* BaRu2O4 in Pmmn: r2SCAN meta-GGA (remark: the magnetic order is undecided) largest atomic moment 0.66 μB, magnetisation 0.00 T, lead of parallel spins over the best other order 0.0 meV per magnetic atom
* La2Cu2O5 in Pbam: r2SCAN meta-GGA largest atomic moment 0.51 μB, magnetisation 0.00 T, lead of parallel spins over the best other order -92 meV per magnetic atom
* PtVO4 in I41md: r2SCAN+U largest atomic moment 0.88 μB, magnetisation 0.00 T, lead of parallel spins over the best other order -4 meV per magnetic atom
* BaRu2O8 in Fddd: r2SCAN meta-GGA (remark: the magnetic order is undecided) largest atomic moment 0.38 μB, magnetisation 0.13 T, lead of parallel spins over the best other order 3 meV per magnetic atom
* TiCuSn in P63mc: r2SCAN+rVV10 (remark: the magnetic order is undecided) largest atomic moment 0.30 μB, magnetisation 0.00 T, size of the spin polarisation at Fermi level 0.00 %, lead of parallel spins over the best other order -1 meV per magnetic atom
* SrPt2O4 in P42/mmc: r2SCAN meta-GGA largest atomic moment 0.24 μB, magnetisation 0.00 T, size of the spin polarisation at Fermi level 0.00 %, lead of parallel spins over the best other order -6 meV per magnetic atom
* CrVO2ClF in I4/m: r2SCAN+U largest atomic moment 2.43 μB, magnetisation 0.00 T, lead of parallel spins over the best other order -1 meV per magnetic atom
* hexagonal nickel monoselenide: r2SCAN meta-GGA largest atomic moment 1.13 μB, magnetisation 0.00 T, lead of parallel spins over the best other order -179 meV per magnetic atom